{"formula": "gas-phase dissociative electron attachment e⁻ + V(O)Et3 → VEt3⁻ (rearranged) + O", "xc": "ωB97M-V//ωB97X-D3(BJ)", "remark": "not checked against measurements", "thermochemical threshold energy at 0 K [eV]": 5.35}
{"formula": "beta-Si3N4 (10-10) (clean surface)", "case": "surface N atom (bonded to 3 Si; 2.0 Å below the adsorbate-free surface's top heavy atom; N-Si 1.72 to 1.75 Å) beside reacted InMe3 (split into CH3In (on N) and 2 × CH3 (on Si)), adsorbed at an areal density of 0.76/nm²", "xc": "PBEsol ΔSCF on r2SCAN+rVV10 geometries", "remark": "its lab check passed, but had no case like this; other products may be lower", "core-level N 1s binding energy (from the vacuum level of the adsorbate-free surface, calibrated to one measured line) [eV]": 402.91, "core-level N 1s binding-energy shift (relative to the substrate's own line) [eV]": -0.75}